First-principles data

formula & space group & theory & remark & ΔHf [eV atom⁻¹] \\
\hline
Ba₂MgH₆ & P3̄m1 & OFR2 & - & -0.6 \\
ordered W₀.₅Mo₀.₅Ru & Pmmm & HSE06 & - & 0.1 \\
W3TaSi8 & P4/mmm & PBEsol & - & -0.5 \\
YHfIr₂Al & I4̄m2 & PBEsol & - & -0.8 \\
Zr4P3N & Pm-3m & PBEsol & - & -1.3 \\
BaPtZnGe₂ & I4̄m2 & optPBE-vdW & - & -0.6 \\
VCuAs & P4/nmm & PET-OMat-S (machine-learned potential) & - & -0.2 \\
Ra2YMoO6 & Fm-3m & r2SCAN & - & -3.0 \\
Zn2Ga & P-3m1 & HSE06 & doubtful: it includes the strain energy of another functional's geometry & 0.0 \\
MgBe₇S₅Se₃ & P3m1 & PBEsol & - & -1.0 \\
HfNbCGa & P6₃mc & PBEsol & - & -0.7 \\
Cd5SSe2Te2 & R3m & PET-OMat-S (machine-learned potential) & - & -0.4 \\
BiRhCl₆ & C2 & PET-MAD-S 1.6+D3(BJ) (machine-learned potential) & - & -1.1 \\
RhSn2 & Fm-3m & RPA@r2SCAN & - & -0.4 \\
CdGa4Sb4Te & R3m & SOGGA & - & -0.1 \\
AgRhCo₄Al₆ & I4/mmm & r2SCAN & - & -0.5 \\